Crystal	System	Functional	Mean distance from O to 2 O neighbours (for the defect's O) [Å]	Net spin moment [μB]
c-indium oxide	Ga_In-Oᵢ, q = +2, point group C1	r2SCAN	1.449	0